Calculated properties

Formula, Case, Functional, Remark, A_iso(¹⁷O) [MHz], Smallest-magnitude principal value of the ¹⁷O hyperfine tensor [MHz], Oxygen-17 principal hyperfine parameter A of intermediate magnitude [MHz], Largest-magnitude principal component of the oxygen-17 hyperfine interaction [MHz]
Ga2O3 in the amorphous phase, "O atom (neighbours Ga at 1.81 Å (which has 4 O), Ga at 1.85 Å (4 O), Ga at 2.01 Å (4 O); 2.73 Å from the defect) at an O vacancy (charge +1; the missing O was bonded to 3 Ga; nearest metals Ga at 1.7 Å, Ga at 1.9 Å, Ga at 2.5 Å, Ga at 3.0 Å and Ga at 3.5 Å)", DFT-r2SCAN, not checked against measurements; a learned potential made the glass; this form is never the stable one in HSE06, -38.6, -27.6, -27.7, -60.6
low-density amorphous structure of InGaZnO4 at 5.24 grams per cubic centimetre, "O atom (neighbours Zn at 1.99 Å (which has 4 O), In at 2.14 Å (4 O), In at 2.16 Å (4 O), In at 2.38 Å (6 O); 2.74 Å from the defect) at an O vacancy (charge +1; the missing O was bonded to 2 In and 2 Zn; nearest metals In at 2.2 Å, Zn at 2.4 Å, In at 2.5 Å, Zn at 2.6 Å and Ga at 3.7 Å)", DFT-r2SCAN, not checked against measurements; a learned potential made the glass; this form is never the stable one in HSE06, -63.8, -55.3, -55.5, -80.5
non-crystalline Ga-Zn oxide of metal composition Ga:Zn = 2:1, "O atom (neighbours Ga at 1.82 Å (which has 3 O), Ga at 1.90 Å (4 O), Ga at 1.96 Å (5 O); 2.89 Å from the defect) at an O vacancy (charge +1; the missing O was bonded to 2 Ga and 1 Zn; nearest metals Ga at 1.9 Å, Zn at 2.0 Å, Ga at 2.2 Å, Ga at 3.2 Å and Ga at 3.5 Å)", HSE06 on r2SCAN geometries, not checked against measurements; a learned potential made the glass; this form is never the stable one in HSE06, -67.0, -52.0, -53.0, -96.0
non-crystalline In-Zn oxide of metal composition In:Zn = 1:2, "O atom (neighbours Zn at 1.89 Å (which has 4 O), In at 2.04 Å (5 O), In at 2.17 Å (5 O); 2.78 Å from the defect) at an O vacancy (charge +1; the missing O was bonded to 3 In and 2 Zn; nearest metals Zn at 1.8 Å, In at 2.2 Å, In at 2.4 Å, Zn at 2.5 Å and In at 2.7 Å)", LAK on r2SCAN geometries, not checked against measurements; a learned potential made the glass; it may ionize in a larger cell; this form is never the stable one in HSE06, -26.0, -19.3, -19.3, -39.3